First-principles data

Mg₆CuO₇ [R3̄m] | PBEsol | density 4.075 g/cm^3 | average nearest-neighbour interatomic distance 2.103 Å | a-axis lattice constant 2.983 Å | unit-cell parameter c 50.97 Å | average nearest-neighbor distance at the 6-coordinate Cu site 2.119 Å
tantalum(V) oxide (Ta₂O₅) [Cmmm] | PBE | formation energy from the elements -2.84 eV/atom; vs expt.: Ta2O5 (phase not stated): formation enthalpy = -2090 kJ/mol (298 K)
RbLaS₂ [R3̄m], +2% biaxial strain in the (0001) plane, other dimensions held | WC (remark: without LO-TO splitting) | ω_max(Γ) 230 cm⁻¹
MoSeTe [P6̄m2] | rev-vdW-DF2 | bulk modulus B_0 45 GPa
W₂ZrTiN₄ [Cmmm], at 2 GPa | SevenNet-l3i5 (machine-learned potential) (remark: doubtful: it relaxed to a cell whose proportions differ from the given one's by over 8%) | atomic volume 10.5 Å³/atom
Hf₂Si₄CGe₅ [P3m1] | PBE | density 6.292 g/cm^3 | average nearest-neighbour interatomic distance 2.343 Å | a-axis lattice constant 3.275 Å | unit-cell parameter c 24.00 Å | average nearest-neighbor distance at the 4-coordinate Hf site 2.814 Å
HgZnSSe [P3m1] | PBE+U | wavenumber of the lowest-lying optical phonon at the Brillouin zone centre (negative if imaginary) 32.09 cm⁻¹
Ni2PAs [C2/m], +1.6% biaxial strain in the (100) plane | SevenNet-l3i5 (machine-learned potential) | atomic volume 13.6 Å³/atom
AgLiNb2O6 [R3] | PBEsol0 | calculated E_gap 4.18 eV
wurtzite indium(III) nitride, -2.25% biaxial strain in the (10-10) plane, other dimensions held | PBE | wavenumber of the lowest-lying optical phonon at the Brillouin zone centre (negative if imaginary) 80.08 cm⁻¹
Bi₅SbSe₂Te₇ [P3m1] | HSEsol | calculated E_gap 0.33 eV
TaZrSi2 [R-3m], +2% biaxial strain in the (0001) plane | PBEsol (remark: without LO-TO splitting) | ω_max(Γ) 371 cm⁻¹